NbMn2Ga [Fm-3m], no spin / DFT-r2SCAN / mean density of states in a window of roughly ±0.4 eV centred on EF 1.408 states/eV per atom / energy referenced to the solution from a ferromagnetic initial guess 553.2 meV per Mn atom
Pb3SnIn2Fe6 [Imm2], at 9 GPa / r²SCAN+rVV10 (remark: not the ground state) / mean density of states in a window of roughly ±0.4 eV centred on EF 0.479 states/eV per atom / degree of spin polarisation around EF -26.32 % / maximum site-projected spin moment 2.442 μB